At the DFT (PBE) level, LaZnBiO [No. 129] shows a magnetic moment of 0.00 μB/atom.
According to r2SCAN meta-GGA, CuAuI2 [P3121] has a magnetic moment of 0.00 μB/atom.
At the r2SCANh level, Mg2ZnBe2Se5 [No. 5] shows a magnetic moment of 0.00 μB/atom.
At the r2SCAN meta-GGA level, Sr2FeVO6 [No. 225] shows a magnetic moment of 0.00 μB/atom.
According to r2SCAN meta-GGA, Hf4Al3 [P6/mmm] has a magnetic moment of 0.00 μB/atom.
At the rev-vdW-DF2 level, Li2CaThSe4 [Pm] shows a magnetic moment of 0.00 μB/atom.
According to r2SCAN meta-GGA, ZnMnCrO4 [No. 20] has a magnetic moment of 0.00 μB/atom.
According to r2SCAN+rVV10, K2CrBr4 [No. 12] has a magnetic moment of 0.00 μB/atom.
At the r2SCAN meta-GGA level, LaEr3S6 [No. 11] (remark: 4f moments left out) shows a magnetic moment of 0.00 μB/atom.
At the DFT (PBE) level, BaNdTi2O6 [P4/mmm] (remark: 4f moments left out) shows a magnetic moment of 0.00 μB/atom.
According to r2SCAN meta-GGA, SnTc2O6 [C2/m] has a magnetic moment of 0.00 μB/atom.
At the r2SCAN meta-GGA level, Zr6Ta3Mo2C9 [C2/m] shows a magnetic moment of 0.00 μB/atom.
According to r2SCAN+rVV10, CsNa2TaSe4 [No. 121] has a magnetic moment of 0.00 μB/atom.
At the r2SCAN+U+rVV10 level, tetragonal scheelite BiVO4 [No. 88] shows a magnetic moment of 0.00 μB/atom.
According to DFT (PBE), Rb4PtGe4 [No. 82] has a magnetic moment of 0.00 μB/atom.
According to r2SCAN meta-GGA, Ti2WN3 [No. 189] has a magnetic moment of 0.10 μB/atom.
According to r2SCAN meta-GGA, La7Pt4As6 [No. 166] (remark: the magnetic order is undecided) has a magnetic moment of 0.01 μB/atom.
According to DFT (PBE), Cu2Nb3S6 [No. 8] has a magnetic moment of 0.00 μB/atom.
At the r2SCAN+U level, CrVMo2O6 [No. 1] shows a magnetic moment of 0.20 μB/atom.
According to r2SCAN meta-GGA, Mn4FePt5 [No. 123] has a magnetic moment of 0.00 μB/atom.
At the r2SCAN meta-GGA level, NbCoAl [No. 63] shows a magnetic moment of 0.60 μB/atom.
According to DFT (PBE), Tm3Pt5Al [No. 189] (remark: 4f moments left out) has a magnetic moment of 0.00 μB/atom.
At the r2SCAN+U level, Ce3AcTe2F8 [No. 156] (remark: the magnetic order is undecided) shows a magnetic moment of 0.21 μB/atom.
At the r2SCAN meta-GGA level, Li2CuCr2O8 [No. 2] shows a magnetic moment of 0.00 μB/atom.
According to r2SCAN+U, Li3Co4O7 [Cm] has a magnetic moment of 0.00 μB/atom.
According to r2SCAN meta-GGA, HfNbB3 [No. 63] has a magnetic moment of 0.00 μB/atom.
According to r2SCAN+U, RbVF3 [No. 166] has a magnetic moment of 0.00 μB/atom.
At the r2SCAN meta-GGA level, AgFeOF2 [No. 74] shows a magnetic moment of 0.00 μB/atom.
According to r2SCAN+rVV10, RbOH·3H2O [No. 38] has a magnetic moment of 0.00 μB/atom.
According to r2SCAN meta-GGA, NiBe2 [No. 70] has a magnetic moment of 0.00 μB/atom.
At the DFT (PBE) level, GdRu4Si4 [No. 129] shows a magnetic moment of 0.00 μB/atom.
According to r2SCAN+rVV10, Na2P3 [C2/m] has a magnetic moment of 0.00 μB/atom.